Calculated properties

C13H14Co (Pc, no. 7); r2SCAN+rVV10; minimum carbon–hydrogen bond distance d_min: 1.08 Å; C–C nearest-neighbor distance: 1.41 Å; minimum cobalt–carbon bond distance d_min: 2.02 Å